First-principles data

r²SCAN+rVV10 predicts that a t-HfO2 (112) slab in vacuum (P42/nmc, 8 cation layers) (indexed on a 3.6 × 3.6 × 5.2 Å cell, with 1 HCl taken up on each face per 36 Å² cell) (remark: not checked against measurements; it may have no barrier to the lower form; sensitive to the arrangement of H; only metastable; the k-mesh can miss a band edge) has an E_vac − E_VBM averaged over both surfaces of 8.35 eV, an E_ea averaged over the two sides of 3.62 eV and a computed energy gap (counting any surface states) of 4.73 eV.